Computed values

Mo2IrNi (Pmm2) was studied in r2SCAN meta-GGA, where its electronic DOS in a window of about ±0.2 eV centered on the Fermi energy equals 0.720 states/eV per atom, its avg. Fermi velocity vF equals 4.111 10⁵ m/s, its isotropically averaged Drude plasma energy equals 5.467 eV and its ρ0λ averaged over transport directions equals 8.400 10⁻¹⁶ Ω m².

In₃Ga₂As₂Bi₃ (No. 160) was studied in GGA-PBEsol, where its bulk elastic modulus equals 44 GPa.

CuInTe₂ (No. 160) was studied in WC, where its electronic DOS in a window of about ±0.2 eV centered on the Fermi energy equals 0.142 states/eV per atom.

orthorhombic Bi₂SiO₅ (No. 36) (-1.5% biaxial strain in the (100) plane, other dimensions held) was studied in MACE-MPA-0 (machine-learned potential), where its E_strained − E_unstrained equals 3.633 meV atom⁻¹ and its ⟨σ∥⟩ (tension positive) equals -2.767 GPa.

Within GGA-PBEsol, Mg₃InGaO₆ (No. 160) is found to have a bulk elastic modulus of 142 GPa.

ZnAl₃ (No. 139) was studied in SevenNet-0 (machine-learned potential), where its bulk elastic modulus equals 66 GPa.

Within GGA-PBEsol, Hf₂CN₄ (No. 164) is found to have a bulk elastic modulus of 177 GPa.

Within GGA-PBEsol, K₂AgPO₄ (No. 121) is found to have a ΔEf of -1.80 eV per atom.

Within PBEsol+DMFT, MnIn (No. 191) is found to have a long-time d-shell moment in the paramagnet (maximum over sites) of 3.433 μ_B and a highest instantaneous on-site magnetic moment of the d electrons of 3.598 μ_B.

Ti₂RuPtGa₂ (No. 187) was studied in SevenNet-l3i5 (machine-learned potential), where its lowest optical-branch frequency at the BZ center (negative for an imaginary mode) equals -63.12 cm⁻¹.

Ga₅AlN₂Sb₄ (No. 156) was studied in DFT-LDA, where its electronic DOS in a window of about ±0.4 eV centered on the Fermi energy equals 0.156 states/eV per atom.

Within GGA-PBEsol, MnFe2Zn4 (R-3m) (remark: without LO-TO splitting) is found to have an ω_max(Γ) of 255 cm⁻¹.